First-principles data

tetragonal Ni9Mn2Sb (P4/mmm), tin substitutional on antimony (Sn_Sb), 1-in-4 replacement by GGA-PBEsol -> density of states within about 0.4 eV of the Fermi level 1.007 states/eV per atom, spin polarisation near the Fermi level 10.10 %, net spin moment of the cell 37.93 μB, largest spin moment on one atom 3.137 μB